{"compound": "thermal ALD of HfSi on Si-terminated HfSi(210) (axes b < c < a) from HfBr4, then SiH3CH3", "system": "doses: 10 Pa for 2 s then 100 Pa for 10 s, with 5 s purges", "method": "a mean-field microkinetic model on r2SCAN+rVV10//rev-vdW-DF2 (worse than guessing on published processes)", "remark": "this model missed its lab check; saturation is unsure, as dense layers rebuild the surface; no growth of HfSi, with solid SiC favoured; that may be false, as this functional puts deposition too far uphill", "net growth per cycle of hafnium at a deposition temperature of 400 °C [atoms/nm²]": 0.00, "net growth per cycle of silicon at a deposition temperature of 400 °C [atoms/nm²]": 0.00}
{"compound": "thermal ALD of HfN on Hf/N-terminated HfN(100) from HfBr4, then NH3, then H2", "system": "doses: 10 Pa for 2 s then 100 Pa for 10 s then 100 Pa for 10 s, with 5 s purges", "method": "a mean-field microkinetic model on optB88-vdW//rev-vdW-DF2 (worse than guessing on published processes)", "remark": "this model missed its lab check; the model lacks some of a nitride's states, so a lack of growth may be false; no growth of HfN; that may be false, as this functional puts deposition too far uphill", "net growth per cycle of hafnium at a deposition temperature of 100 °C [atoms/nm²]": 0.00, "net growth per cycle of nitrogen at a deposition temperature of 100 °C [atoms/nm²]": 0.0060, "net growth per cycle of hafnium at a deposition temperature of 200 °C [atoms/nm²]": 0.00, "net growth per cycle of nitrogen at a deposition temperature of 200 °C [atoms/nm²]": 0.00, "net growth per cycle of hafnium at a deposition temperature of 300 °C [atoms/nm²]": 0.00, "net growth per cycle of nitrogen at a deposition temperature of 300 °C [atoms/nm²]": 0.00}